crystal	symmetry	case	theory	result
CuZnS2	P-4m2	(110) in-plane biaxial strain of +1%	DFT (PBE)	DOS within ~0.2 eV of E_F 0.666 states/eV per atom; average v_F 3.219 10⁵ m/s; energy relative to the unstrained structure 0.627 meV per atom; mean biaxial stress (tension positive) 0.645 GPa
pyrite-type CoSe2	-	+2% strain along the [111] axis, no transverse cell relaxation	DFT (PBE)	DOS within ~0.4 eV of E_F 0.730 states/eV per atom; energy relative to the unstrained structure 3.763 meV per atom; uniaxial tensile stress (negative in compression) 3.425 GPa
Hg2Zn2V2O9	P-3c1	-	DFT (r2SCAN)	max. atomic spin moment m_s 0.000 μB
ordered Ga0.25Al0.75As0.75Sb0.25	Cm	+4.5% shear, axes [001] and [010]	GLLB-SC	harmonic mean of the directional hole effective masses 0.230 m₀
CoCu	Pmmn	-	PET-OMat-S (machine-learned potential)	lowest zone-center optical phonon frequency (negative if imaginary) 131.0 cm⁻¹
GaAl2As3	Cm	Cm chemical order, 44% hetero-pairs	GFN1-xTB (tight binding)	cell volume per atom 22.4 Å³ per atom
ordered Sn0.5Si0.5C	P63mc	-	DFT (r2SCAN)	conduction-band effective mass 0.35 m₀
ordered TaGe0.5Si1.5	Amm2	fixed W2GeSi3 cell	DFT (PBEsol)	DOS within ~0.2 eV of E_F 0.269 states/eV per atom
Cu2FCl	P4/mmm	-	DFT (PBEsol)	cell volume per atom 13.4 Å³ per atom
Zr3NbTi4Si8	Pmm2	(010) in-plane biaxial strain of +1.6%	DFT (PBE)	longest center-to-vertex distance in the Ti coordination polyhedron 3.036 Å; ε_zz (z normal to the (010) plane) -1.586 %
W3GeSn5	Fmm2	-	DFT (PBEsol)	computed energy gap 0.00 eV
InGa5NSb5	Pmm2	-	WC	DOS within ~0.4 eV of E_F 0.169 states/eV per atom
ordered Zr0.25Ti0.75O2	C222	+1% uniaxial strain parallel to [010]	DFT (PBE)	energy relative to the unstrained structure 0.340 meV per atom; uniaxial tensile stress (negative in compression) 1.051 GPa
CuAl3	P4/mmm	-	WC	DOS within ~0.2 eV of E_F 0.298 states/eV per atom; average v_F 11.08 10⁵ m/s
Sc2Ni2SnS	R3m	-2% biaxial strain in the (0001) plane	PET-OMat-S (machine-learned potential)	energy relative to the unstrained structure 8.670 meV per atom; mean biaxial stress (tension positive) -4.069 GPa
ZrN	P63/mmc	-1.5% uniaxial strain parallel to [11-20]	CHGNet 0.3.0 (machine-learned potential)	energy relative to the unstrained structure 1.329 meV per atom; uniaxial tensile stress (negative in compression) -2.237 GPa